β-Si3N4 (space group P63/m), Rh on Si's site, charge -1, spin 1, about C1 symmetry, nucleus: Si with 4 N at 1.66 to 1.76 Å, 2.91 Å from the atom with the most spin by HSE06 (remark: the isotropic part lacks core polarization) → isotropic HFCC of ²⁹Si -3.77 MHz, axial component b of the ²⁹Si hyperfine tensor (A∥ = a + 2b) 0.51 MHz
sinoite (N2OSi2), P_Si-B_Si complex, charge -1, spin 1/2, about C1 symmetry, nucleus: Si with 1 O at 1.63 Å and 3 N at 1.71 to 1.73 Å, 4.65 Å from the atom with the most spin by r2SCAN on HSE06 geometries (remark: this charge is never the stable one; the isotropic part lacks core polarization) → isotropic HFCC of ²⁹Si -15.1 MHz, axial component b of the ²⁹Si hyperfine tensor (A∥ = a + 2b) -1.46 MHz
diamond cubic Si (space group Fd-3m, #227), Sn_Si-Au_Si complex, charge 0, spin 1/2, about Cs symmetry, nucleus: Si with 4 Si at 2.36 to 2.37 Å, 3.82 Å from the atom with the most spin, mean of 2 alike by PBEsol on HSE06 geometries (remark: the isotropic part lacks core polarization) → isotropic HFCC of ²⁹Si -9.49 MHz, axial component b of the ²⁹Si hyperfine tensor (A∥ = a + 2b) -2.36 MHz
zinc-blende Si0.5Ge0.5 (space group F-43m, #216), Cr_Si, an ordered alloy, charge -1, spin 3/2, about C3v symmetry, nucleus: Si with 4 Ge at 2.40 Å, 7.85 Å from the atom with the most spin, mean of 6 alike by DD-PBE0 on HSE06 geometries (remark: may be spin-contaminated; the isotropic part lacks core polarization) → isotropic HFCC of ²⁹Si 1.28 MHz, axial component b of the ²⁹Si hyperfine tensor (A∥ = a + 2b) 0.31 MHz
4H-CSi, Si_i, 4H polytype, charge +1, spin 1/2, about C1 symmetry, nucleus: Si with 3 C at 1.84 to 1.86 Å and 6 Si at 2.31 to 2.36 Å, part of the defect, 2.36 Å from the atom with the most spin by PBEsol on HSE06 geometries (remark: this charge is never the stable one; probably depends on the cell's size; sensitive to the k-mesh; the isotropic part lacks core polarization) → isotropic HFCC of ²⁹Si -18.5 MHz, axial component b of the ²⁹Si hyperfine tensor (A∥ = a + 2b) -2.59 MHz
quartz (O2Si) (space group P3221, #154), Ge_Si-Ga_Si complex, charge +1, spin 1, about C1 symmetry, nucleus: Si with 4 O at 1.58 to 1.70 Å, 3.57 Å from the atom with the most spin by PBEsol on HSE06 geometries (remark: not a gapped ground state in this method; the isotropic part lacks core polarization) → isotropic HFCC of ²⁹Si 11.2 MHz, axial component b of the ²⁹Si hyperfine tensor (A∥ = a + 2b) 0.15 MHz
hafnon (HfO4Si), Ni_Hf, charge -2, spin 1, about C2v symmetry, nucleus: Si with 4 O at 1.61 to 1.63 Å, 2.71 Å from the atom with the most spin by HSE06 (remark: the isotropic part lacks core polarization) → isotropic HFCC of ²⁹Si 1.79 MHz, axial component b of the ²⁹Si hyperfine tensor (A∥ = a + 2b) -0.67 MHz